Simulation summary

crystal & symmetry & method & calculated band gap [eV] \\
\hline
GaAsO4 & P2/c & DFT (r2SCAN) & 4.05 \\
Ta6Au7C4 & R3m & DFT (r2SCAN) & 0.00 \\